crystal; space group; functional; phonon-limited basal-plane resistivity at room temperature [μΩ·cm]; e-ph resistivity at room temperature (I ∥ c) [μΩ·cm]; total EPC strength λ; electronic mean free path ℓ at room temperature [nm]
NiAs-type PtSn; -; DFT-PBEsol; 6.150; 14.09; 0.350; 14.25
AgY4Ga3; #123; DFT-r2SCAN; 48.31; 38.48; 0.331; 6.372